crystal; space group; case; functional; remark; result
VN; P-6m2, no. 187; germanium diffusion via vacancies, occupying the N lattice site, associated with a missing N atom; r2SCAN; a structure wasn't relaxed in its final electronic state; "Bader atomic charge of germanium in the transition-state configuration -0.67 e; m_Ge at the TS 0.01 Bohr magnetons; saddle-point relaxation volume 15.9 Å³; closest Ge-V contact in the saddle-point configuration 2.21 angstrom; closest Ge-N contact in the saddle-point configuration 2.67 angstrom"
Ge on Ta's site in amorphous Ta39Al14N47; -; mean over sites; r2SCAN; a learned potential made the glass; "electrons lost by Ge according to Bader charge analysis -0.03 e; Bader region volume of the Ge atom 18.4 Å³; m_Ge 0 Bohr magnetons; nearest-neighbor distance of Ge 2.15 angstrom"
Ge on Ta's site in amorphous Ta50N32O18; -; mean over sites; r2SCAN; a learned potential made the glass; "electrons lost by Ge according to Bader charge analysis -0.16 e; Bader region volume of the Ge atom 15.8 Å³; m_Ge 0 Bohr magnetons; nearest-neighbor distance of Ge 2.11 angstrom"
Ge(100)-(2×1), with one H on each dimer atom; -; "surface Ge atom (bonded to H and 2 Ge, and to C of the adsorbate; 0.1 Å above the adsorbate-free surface's top heavy atom) beside reacted InMe3 (split into C2H6In (on Ge) and CH3 (on Ge)), coverage 0.78 per nm²"; r²SCAN on r²SCAN+rVV10 geometries; other products may be lower; "Ge Bader charge (ground state) 0.67 e; atoms-in-molecules (AIM) charge on Ge with the core vacancy present and its charge counted 0.44 e"
monoclinic ZrO2; -; Sr_Zr-Ge_Zr complex, charge -2, atom: Ge with 6 O at 1.81 to 2.07 Å, part of the defect; r2SCAN; -; net Bader charge on Ge in the ground state 2.49 e